Simulation summary

With r²SCAN+D3(BJ), we obtain for MgPd2Ag in P4/mmm a formation energy of -0.5 eV per atom.